The Ta vacancy at the (0001) stacking fault in hexagonal TaSi2 (tantalum disilicide) (space group P6_222) (with a shift of 1/6[2-1-10]) was studied in DFT (r2SCAN), where its ΔV_rel at a site remote from the fault plane equals -4.3 Å3.
A Cl atom occupying a C lattice site in cubic titanium(IV) carbide was studied in RPBE (remark: not checked against measurements), where its relaxation volume equals 11.1 Å3, its dE_f/dε for biaxial strain in the (001) plane, tension positive equals -248 meV/% and its formation energy change per unit tensile strain under [100] uniaxial stress equals -100 meV/%.
A P atom occupying a Si lattice site in cubic Mo3Si (trimolybdenum silicide) (space group Pm-3n) was studied in DFT (r2SCAN), where its defect relaxation volume (216-site supercell) equals -1.3 Å3, its d_min(defect–Mo) equals 2.72 Å and its Q_Bader(P), defect atom equals -1.13 e.
A Hf self-interstitial in monoclinic hafnium(IV) oxide (in its lowest form at each charge) was studied in DD-r²SCAN (remark: not checked against measurements), where its relaxation volume at charge +3, Fermi level at the top of the valence band equals 17.6 Å3 and its relaxation volume in charge state +3 with the Fermi level at the conduction band minimum equals 21.4 Å3.
An O–O defect pair (O_i–O_i) in cubic yttrium sesquioxide (space group Ia-3) (in its lowest form at each charge) was studied in DD-r²SCAN (remark: the pair may not be bound; not checked against measurements), where its relaxation volume at charge +2, Fermi level at the top of the valence band equals 18.8 Å3 and its relaxation volume in charge state +2 with the Fermi level at the conduction band minimum equals 28.1 Å3.
N on O's site in β-Ga2O3 (space group C2/m) (in its lowest form at each charge) was studied in DFT (r2SCAN) (remark: not checked against measurements), where its relaxation volume in charge state 0 equals 2.1 Å3.
Interstitial F in cubic Al (aluminium) (space group Fm-3m) (most stable site, F next to 4 Al) was studied in DFT (r2SCAN) (remark: rough, from a coarse k-mesh), where its relaxation volume equals 10.9 Å3.
H migration by the interstitial mechanism in TiSi2 (space group Cmcm) (at the highest saddle for diffusion in three dimensions, H next to 2 Si) was studied in DFT (r2SCAN) (remark: rough, from a coarse k-mesh), where its relaxation volume equals 5.9 Å3.